Computed values

- Re at the Σ11 (113)[1$\bar{1}$0] symmetric tilt grain boundary in bcc Mo, one solute atom per 0.99 nm²: DFT-PBEsol (remark: only its sign in r2SCAN was checked against measurements) Rice-Wang embrittlement energy per solute atom, signed negative for embrittlers and positive for cohesion enhancers, solute not redistributed after cleavage 0.60 eV
- Cu at the Σ5 (001) twist grain boundary in fcc Ir, one solute atom per 0.74 nm²: DFT (r2SCAN) (remark: only its sign was checked against measurements) free-surface minus interface segregation energy per solute atom (Rice-Wang, negative = embrittling), with the most stable site on either fracture surface -0.49 eV, change in ideal work of separation per area, solute in its most stable free-surface site on either side -0.11 J/m²
- interfacial In in the Cu(111)/Si$_{3}$N$_{4}$(0001) coincidence interface (beta polymorph of Si$_{3}$N$_{4}$), one solute atom per 0.50 nm², matched at 9:1 surface cells, rotated by 0°, Si3N4 strained by -0.3% and -0.3%: DFT (r2SCAN) (remark: this method missed its lab check; an idealized interface, with no sites tried inside the Si3N4; the conductor would break within itself first; the fracture surfaces are metastable; includes a transfer of charge that parted faces wouldn't have) Rice-Wang ΔW$_{sep}$ per solute, solute retained on the cleaved Si$_{3}$N$_{4}$ surface (< 0 embrittling) -0.49 eV, change in work of separation per unit area, solute on the Si$_{3}$N$_{4}$ fracture surface -0.16 J/m²
- S substituting for Si at the Σ11 (113)[1-10] symmetric tilt grain boundary in fluorite NiSi2, one solute atom per 0.72 nm²: DFT (r2SCAN) (remark: not checked against measurements) free-surface minus interface segregation energy per solute atom (Rice-Wang, negative = embrittling), with the most stable site on either fracture surface -0.67 eV, change in ideal work of separation per area, solute in its most stable free-surface site on either side -0.15 J/m², segregation energy at the free surface for the solute in its preferred site on either fracture surface, zero at a substitutional site in bulk NiSi$_{2}$ (negative = segregates) -2.34 eV
- F at the Ir(111)/TiN(111) coincidence interface with Ti-terminated TiN, one solute atom per 1.02 nm², matched at 16:13 surface cells, rotated by 13.9°, TiN strained by 0.8% and 0.8%: RPBE (remark: the same calculation in r2SCAN missed its lab check; an idealized interface, with no sites tried inside the TiN; the conductor would break within itself first) free-surface minus interface segregation energy per solute atom (Rice-Wang, negative = embrittling), with the solute on the Ir fracture surface -1.69 eV
- substitutional Cl on the Ru site at the RuAl(110)/Ti(0001) coincidence interface, one solute atom per 1.26 nm², matched at 10:18 surface cells, rotated by 5.3°, Ti strained by -2.2% and -4.2%: RPBE (remark: the same calculation in r2SCAN missed its lab check; an idealized interface, with no sites tried inside the Ti; a lower structure may exist; a lower, rearranged form isn't counted; the conductor would break within itself first) free-surface minus interface segregation energy per solute atom (Rice-Wang, negative = embrittling), with the solute on the Ti fracture surface -4.33 eV
- Ti_Ni at the (011) twin boundary of MnP-type NiSi, one solute atom per 0.66 nm²: DFT-PBEsol (remark: not checked against measurements) free-surface minus interface segregation energy per solute atom (Rice-Wang, negative = embrittling), with the most stable site on either fracture surface -0.66 eV
- C occupying an interstitial site at the coincidence-site-lattice (CSL) interface of tetragonal MoSi$_{2}$(110) and WC-structured TaN(0001) with Ta termination, one solute atom per 0.71 nm², matched at 4:9 surface cells, rotated by 0.1°, TaN strained by 2.8% and 2.5%: DFT (r2SCAN) (remark: this method missed its lab check; an idealized interface, with no sites tried inside the TaN; a lower, rearranged form isn't counted; the host has moments that may be an artifact; the conductor would break within itself first) Rice-Wang ΔW$_{sep}$ per solute, solute retained on the cleaved MoSi$_{2}$ surface (< 0 embrittling) -0.11 eV, change in work of separation per unit area, solute on the MoSi$_{2}$ fracture surface -0.02 J/m²
- interstitial N at the coincidence interface of B20 CoSi(001) with Ru(0001), one solute atom per 0.96 nm², matched at 5:15 surface cells, rotated by 11.6°, Ru strained by 2.5% and -1.4%: DFT (r2SCAN) (remark: this method missed its lab check; an idealized interface, with no sites tried inside the Ru; the host has moments that may be an artifact; the interface was relaxed in a higher electronic state; the conductor would break within itself first) Rice-Wang ΔW$_{sep}$ per solute, solute retained on the cleaved CoSi surface (< 0 embrittling) -1.15 eV, change in work of separation per unit area, solute on the CoSi fracture surface -0.19 J/m²
- Cl at the Mo/TaN coincidence phase boundary, (110) plane of Mo against the N-terminated (0001) plane of WC-type TaN, one solute atom per 1.05 nm², matched at 15:14 surface cells, rotated by 0.4°, TaN strained by 1.4% and -0.7%: DFT-PBEsol (remark: the same calculation in r2SCAN missed its lab check; an idealized interface, with no sites tried inside the TaN; the fracture surfaces are metastable) free-surface minus interface segregation energy per solute atom (Rice-Wang, negative = embrittling), with the solute on the Mo fracture surface -4.93 eV
- C at the coherently matched interface of an h-BN bilayer with Cu(111), one solute atom per 0.66 nm², matched at 1:1 surface cells, rotated by 0°, BN strained by 0.7% and 0.7%: rev-vdW-DF2 (remark: the same calculation in r2SCAN missed its lab check; an idealized interface, with no sites tried inside the BN; includes a transfer of charge that parted faces wouldn't have) Rice-Wang ΔW$_{sep}$ per solute, solute retained on the cleaved BN surface (< 0 embrittling) 4.19 eV
- Ag at the coincidence-lattice interface between Cu(111) and Si-terminated 3C-SiC(111), one solute atom per 0.72 nm², matched at 13:9 surface cells, rotated by 13.9°, SiC strained by -1.4% and -1.4%: DFT-PBEsol (remark: the same calculation in r2SCAN missed its lab check; an idealized interface, with no sites tried inside the SiC; the conductor would break within itself first) free-surface minus interface segregation energy per solute atom (Rice-Wang, negative = embrittling), with the solute on the Cu fracture surface -0.47 eV
- Mn at the coincidence interface of Ir(111) with O-terminated α-quartz SiO2(0001), one solute atom per 0.83 nm², matched at 13:4 surface cells, rotated by 13.9°, SiO2 strained by -0.4% and -0.4%: DFT (r2SCAN) (remark: this method missed its lab check; an idealized interface, with no sites tried inside the SiO2; the partner has distorted; a lower, rearranged form isn't counted; the fracture surfaces are metastable; the bare oxygen-rich face may have a lower form) free-surface minus interface segregation energy per solute atom (Rice-Wang, negative = embrittling), with the solute on the Ir fracture surface 1.17 eV, change in work of separation per unit area (solute on the Ir fracture surface) 0.23 J/m²
- IrAl(110) / TaN(0001) (WC type, Ta-terminated) coincidence interface containing interstitial C, one solute atom per 1.14 nm², matched at 9:16 surface cells, rotated by 5.9°, TaN strained by -0.4% and -4.2%: DFT (r2SCAN) (remark: this method missed its lab check; an idealized interface, with no sites tried inside the TaN; the host has moments that may be an artifact; the conductor would break within itself first) Rice-Wang ΔW$_{sep}$ per solute, solute retained on the cleaved IrAl surface (< 0 embrittling) 0.67 eV, change in work of separation per unit area, solute on the IrAl fracture surface 0.09 J/m²
- Cl substituting for Al at the coincidence interface of Al3Sc(111) with Ru(0001), one solute atom per 0.87 nm², matched at 3:13 surface cells, rotated by 16.1°, Ru strained by 2.7% and 2.7%: DFT (r2SCAN) (remark: this method missed its lab check; an idealized interface, with no sites tried inside the Ru; the two sides sheared, so it depends on the coverage; the conductor would break within itself first) Rice-Wang ΔW$_{sep}$ per solute, solute retained on the cleaved Al$_{3}$Sc surface (< 0 embrittling) -2.27 eV, change in work of separation per unit area, solute on the Al$_{3}$Sc fracture surface -0.42 J/m²
- Ag at the Σ11 (332)[1-10] symmetric tilt grain boundary in fcc Cu, one solute atom per 1.20 nm²: RPBE (remark: only its sign in r2SCAN was checked against measurements) free-surface minus interface segregation energy per solute atom (Rice-Wang, negative = embrittling), with the most stable site on either fracture surface -0.28 eV
- H at the Ir/TaN coincidence phase boundary, (111) plane of Ir against the N-terminated (0001) plane of WC-type TaN, one solute atom per 1.02 nm², matched at 16:13 surface cells, rotated by 13.9°, TaN strained by 2.7% and 2.7%: DFT-PBEsol (remark: the same calculation in r2SCAN missed its lab check; an idealized interface, with no sites tried inside the TaN; the fracture surfaces are metastable) Rice-Wang ΔW$_{sep}$ per solute, solute retained on the cleaved TaN surface (< 0 embrittling) -0.93 eV
- interstitial C at the Σ7 (321)[-111] symmetric tilt grain boundary in CsCl-type RuAl, one solute atom per 1.00 nm²: DFT (r2SCAN) (remark: not checked against measurements; the host has moments that may be an artifact) free-surface minus interface segregation energy per solute atom (Rice-Wang, negative = embrittling), with the most stable site on either fracture surface -0.35 eV, change in ideal work of separation per area, solute in its most stable free-surface site on either side -0.06 J/m², E(solute at its most stable site on either fracture surface) − E(solute on an interstitial site in bulk RuAl) -1.53 eV
- W at the coincidence interface of Ru(0001) with Ti(0001), one solute atom per 1.01 nm², matched at 16:13 surface cells, rotated by 13.9°, Ti strained by 2.2% and 2.2%: RPBE (remark: the same calculation in r2SCAN missed its lab check; an idealized interface, with no sites tried inside the Ti; the conductor would break within itself first) free-surface minus interface segregation energy per solute atom (Rice-Wang, negative = embrittling), with the solute on the Ti fracture surface 2.65 eV
- S substituting for Si at the coincidence interface of B20 CoSi(001) with Ta-terminated WC-type TaN(0001), one solute atom per 1.54 nm², matched at 8:21 surface cells, rotated by 0°, TaN strained by -0.5% and -1.5%: RPBE (remark: the same calculation in r2SCAN missed its lab check; an idealized interface, with no sites tried inside the TaN; the interface was relaxed in a higher electronic state; the host has moments that may be an artifact; the conductor would break within itself first) Rice-Wang ΔW$_{sep}$ per solute, solute retained on the cleaved TaN surface (< 0 embrittling) -2.06 eV
- aluminum at the coincidence-lattice interface between the (111) face of Cu and the (0001) face of Ru, one solute atom per 0.72 nm², matched at 13:12 surface cells, rotated by 16.1°, Ru strained by -2.7% and -2.7%: DFT (r2SCAN) (remark: this method missed its lab check; an idealized interface, with no sites tried inside the Ru; the conductor would break within itself first) free-surface minus interface segregation energy per solute atom (Rice-Wang, negative = embrittling), with the solute on the Cu fracture surface 0.20 eV, change in work of separation per unit area (solute on the Cu fracture surface) 0.04 J/m²
- Ta substituting for Al at the Σ3 (112)[1-10] symmetric tilt grain boundary in CsCl-type NiAl, one solute atom per 0.80 nm²: DFT (r2SCAN) (remark: not checked against measurements) free-surface minus interface segregation energy per solute atom (Rice-Wang, negative = embrittling), with the most stable site on either fracture surface -0.32 eV, change in ideal work of separation per area, solute in its most stable free-surface site on either side -0.06 J/m², segregation energy at the free surface for the solute in its preferred site on either fracture surface, zero at a substitutional site in bulk NiAl (negative = segregates) -0.39 eV
- Bi at the Σ9 (221)[1-10] symmetric tilt grain boundary in fcc Al, one solute atom per 0.96 nm²: DFT (r2SCAN) (remark: only its sign was checked against measurements) Rice-Wang embrittlement energy per solute atom, signed negative for embrittlers and positive for cohesion enhancers, solute not redistributed after cleavage -1.44 eV, areal change in separation energy caused by the solute, with no solute rearrangement to other sites on the fracture surface -0.24 J/m²
- C at the coincidence interface of Rh(111) with Ti(0001), one solute atom per 1.00 nm², matched at 16:13 surface cells, rotated by 13.9°, Ti strained by 1.6% and 1.6%: RPBE (remark: the same calculation in r2SCAN missed its lab check; an idealized interface, with no sites tried inside the Ti; a lower structure may exist; the conductor would break within itself first) free-surface minus interface segregation energy per solute atom (Rice-Wang, negative = embrittling), with the solute on the Ti fracture surface -0.98 eV